{"compound": "Cd2OTe", "space_group": "No. 122", "system": "hole transport", "method": "r2SCAN+SOC", "remark": "The undoped crystal's own electrons and holes change the coefficient by 10 μV/K or more up to 10²⁰ per cm³ at 300 K, up to 10²⁰ at 600 K and up to 10²¹ at 900 K, and the second set's often at heavier doping and lower temperature too. Those values, of which some even have their sign reversed, hang on the gap, and on giving electrons and holes the same relaxation time. r2SCAN usually makes a gap too narrow. HSE06 gives these bands a gap of 0.41 eV", "Seebeck coefficient at 300 K (doping 1e+18 per cm³) [μV/K]": -66, "Seebeck coefficient at 300 K (doping 1e+19 per cm³) [μV/K]": 63, "Seebeck coefficient at 300 K (doping 1e+20 per cm³) [μV/K]": 258, "Seebeck coefficient at 300 K (doping 1e+21 per cm³) [μV/K]": 105}
{"compound": "YAgMgTe3", "space_group": "No. 11", "system": "mobile electrons", "method": "HSE06+SOC", "Seebeck coefficient at 300 K (doping 1e+18 per cm³) [μV/K]": -404, "Seebeck coefficient at 300 K (doping 1e+19 per cm³) [μV/K]": -212, "Seebeck coefficient at 300 K (doping 1e+20 per cm³) [μV/K]": -64}
{"compound": "antifluorite potassium sulfide", "system": "mobile electrons", "method": "HSE06+SOC", "Seebeck coefficient at 300 K (doping 1e+18 per cm³) [μV/K]": -366, "Seebeck coefficient at 300 K (doping 1e+19 per cm³) [μV/K]": -180, "Seebeck coefficient at 300 K (doping 1e+20 per cm³) [μV/K]": -52}
{"compound": "Mg3Al14O24", "space_group": "No. 8", "system": "hole transport", "method": "HSE06+SOC", "remark": "The holes are so heavy that they may hop rather than move in bands, which the calculation assumes", "Seebeck coefficient at 300 K (doping 1e+18 per cm³) [μV/K]": 724, "Seebeck coefficient at 300 K (doping 1e+19 per cm³) [μV/K]": 526, "Seebeck coefficient at 300 K (doping 1e+20 per cm³) [μV/K]": 327, "Seebeck coefficient at 300 K (doping 1e+21 per cm³) [μV/K]": 123}